PbSnS2 (C2/m), neutral Sn vacancy (site 3 of 3), 48-atom cell
functional: DFT (r2SCAN)
mean outward shift of the defect site's first shell of neighbours: 0.134 Å
largest shift of a host atom: 0.251 Å

Pb5SSe2Te2 (C2/m), neutral Te vacancy, 30-atom cell
functional: DFT (r2SCAN)
mean outward shift of the defect site's first shell of neighbours: -0.152 Å
largest shift of a host atom: 0.385 Å

InAl2NP2 (Imm2), neutral V_{P}, 30 atoms per supercell
functional: DFT (r2SCAN)
mean outward shift of the defect site's first shell of neighbours: -0.128 Å
largest shift of a host atom: 0.405 Å

ordered MoS1.5Te0.5 (P-3m1), neutral V_{Te}, 36 atoms per supercell
functional: r²SCAN+D3(BJ)
mean outward shift of the defect site's first shell of neighbours: -0.058 Å
largest shift of a host atom: 0.063 Å